Simulation summary

Formula, Space group, Case, Method, Remark, Result
Hf2 N1 Zn1, R-3m, "+2.4% (0001) biaxial strain, out-of-plane dimension fixed", optB86b-vdW, doubtful, mean Fermi velocity 4.465 10⁵ m/s
La2 Sc1, I4/mmm, -, DFT-r2SCAN, doubtful, mean Fermi velocity 2.617 10⁵ m/s
Pt2CdAl, P4/mmm, -, DFT-PBEsol, doubtful, mean Fermi velocity 7.663 10⁵ m/s
Ag2 Au1 In1, P4/mmm, -, DFT-PBEsol, doubtful, mean Fermi velocity 9.908 10⁵ m/s
Ge1 Pt2 Si1, Cm, lattice fixed to that of Sn2GeSi, rSCAN, doubtful, mean Fermi velocity 7.211 10⁵ m/s
TiTaCu2, P-6m2, -, DFT-r2SCAN, doubtful, mean Fermi velocity 2.587 10⁵ m/s
Al1 Au2 Ce1, Fm-3m, lattice fixed to that of CeAu2In, DFT-PBEsol, doubtful, mean Fermi velocity 2.011 10⁵ m/s
Cd1 Hf2 Zn1, P4/mmm, -, DFT-PBEsol, -, mean Fermi velocity 3.804 10⁵ m/s; shear modulus (Hill average) 42.02 GPa; Young's modulus (Hill average) 112.1 GPa; elastic constant C11 136.8 GPa; elastic constant C12 103.2 GPa; elastic constant C13 96.70 GPa